First-principles data

Within r2SCAN+rVV10, C1 Cr5 Ge3 (#193) is found to have a shear modulus of 82 GPa and a Young's modulus of 186 GPa.
The (011) face of orthorhombic potassium sulfocyanate was studied in r2SCAN+rVV10, where its surface energy equals 0.3 J/m².
Within r2SCAN with independent particles and r2SCANh's gap, O47 Se1 Sn8 Ti16 (#8) (gap: own, wavelength: 589, thickness: 500) is found to have a spread of the onset of absorption between polarisations of 0.58 eV, an absorption coefficient at 589 nm of 0.54 per μm, a limiting solar efficiency of a film 500 nm thick of 14.7 % and an electronic permittivity by independent particles of 5.56.
In the lab, Co2TiGe (Fm-3m) shows a Curie temperature of 380 K (L2_1). L21 Co2TiGe (transition: Curie) was studied in r2SCAN linear response, Monte Carlo, where its Curie temperature by linear response equals 681 K.
Ba3 In2 O6 (#139) was studied in r2SCAN+rVV10, where its density equals 6.49 g/cm³, its energy above competing phases equals -20 meV/atom and its cohesive energy equals 5.12 eV/atom.
Ga1 O3 Sc1 (#185) was studied in the study of doping limits (r2SCAN, against HSE06's band edges), where its n-type doping limit below the conduction-band bottom equals 0.21 eV and its p-type doping limit above the valence-band top equals 1.31 eV.
The (20-5) face of Cu3 Hg1 Te2 (#12) was studied in r2SCAN+rVV10, where its work function equals 5.0 eV.
Al7 Ni5 Y1 (#44) was studied in DFT-r2SCAN, where its volume equals 14 Å³ per atom.
Within the study of adsorption in HSE06+D4 (starting from r2SCAN's structures), the (110) surface of LiAlTe2 (I-42d) is found to have an adsorption energy of H by HSE06+D4 of 0.72 eV.
Within DFT-r2SCAN, As1 In1 Pd4 (#62) is found to have a shear modulus of 32 GPa and a Young's modulus of 89 GPa.
As measured, BaTi4O9 (Pmmn) has a density of 4.522 g/cm³ (orthorhombic, calculated from X-ray cell). BT4 (#59) was studied in DFT-r2SCAN, where its density equals 4.50 g/cm³, its energy above competing phases equals 9 meV/atom and its cohesive energy equals 6.68 eV/atom.
Within DFT-HSE06, Ba1 S1 Te2 (#113) is found to have a theoretical band gap of 0.9 eV.
Within DFT-r2SCAN, a chlorine interstitial in C2 Si1 Ta3 (#194) (remark: with the framework broken) is found to have a binding energy of one added Cl atom of -2.28 eV.
The (311) face of Al1 Co1 Mn2 (#216) was studied in DFT-r2SCAN, where its surface energy equals 2.3 J/m².
Within DFT-r2SCAN, HoNiSi (Pnma) (remark: 4f moments left out) is found to have a net moment of 0.0 μB per atom.
Within DFT-r2SCAN, BaPdZn (P63/mmc) is found to have a density of 6.43 g/cm³, an energy above competing phases of -20 meV/atom, a cohesive energy of 3.08 eV/atom and a states at Fermi level of 0.49 per eV per atom.
Within DFT-r2SCAN, H-type lanthanum pyrosilicate (#2) is found to have a theoretical band gap of 5.4 eV.
Within DFT-r2SCAN, TiIrZn (P-3m1) is found to have a shear modulus of 60 GPa and a Young's modulus of 164 GPa.
B6 S1 Ta24 Te47 (#6) (NSP calculation) was studied in r2SCAN+rVV10, where its density equals 8.46 g/cm³, its cohesive energy equals 5.09 eV/atom and its states at Fermi level equals 0.249 per eV per atom.
ordered BiSbTe1.5Se1.5 (#160) was studied in r2SCAN+rVV10, where its density equals 6.86 g/cm³, its energy above competing phases equals 2 meV/atom and its cohesive energy equals 2.92 eV/atom.
CuAl2-type dimanganese boride was studied in DFT-r2SCAN, where its net moment equals 0.0 μB per atom.
Within DFT-r2SCAN, the (101) face of Ag1 Pt4 (#87) is found to have a work function of 5.1 eV.
Within DFT-r2SCAN, the (310) face of Co1 Ir4 (#87) is found to have a work function of 5.3 eV.
Within DFT-r2SCAN, Ba2 Nb5 O9 (#123) is found to have a theoretical band gap of 0.0 eV.
Within DFT-r2SCAN, the (10-1) face of As5 La1 (#11) is found to have a surface energy of 0.4 J/m².
Ca1 H4 K2 (#139) (gap: HSE06, wavelength: 589, thickness: 500) was studied in r2SCAN with independent particles and HSE06's gap, at 589 nm, where its refractive index at 589 nm, if that lies below the direct gap equals 1.66 and its birefringence at 589 nm, if that lies below the direct gap equals 0.016.
Within r2SCAN+rVV10, Ba1 Cu1 Sc1 Te3 (#63) is found to have a bulk modulus of 45 GPa.
The neutral silver vacancy in ordered AgIn0.5Ga0.5S2 (#82) (Ag-rich regime) was studied in DFT-r2SCAN, where its defect formation energy equals 1.1 eV.
Within r2SCAN+rVV10, Ga3 N20 O56 V1 (#5) (remark: the magnetic order is undecided) is found to have a net moment of 0.0 μB per atom.
Within DFT-r2SCAN, Ca2 Ga1 N1 Sn1 (#11) is found to have a bulk modulus of 54 GPa.
Within DFT-r2SCAN, Al1 B2 Ir5 Mg2 (#127) is found to have a bulk modulus of 234 GPa.
Bi2 O1 Y2 (#12) was studied in r2SCAN+rVV10, where its elongation of the equilibrium shape equals 1.09, its flatness of the equilibrium shape equals 1.381, its share of the equilibrium shape on its main form of face equals 24 %, its mean surface energy of the equilibrium shape equals 0.78 J/m², its formation energy of a 5 nm particle equals -1.691 eV per atom and its sphericity of the equilibrium shape equals 0.90.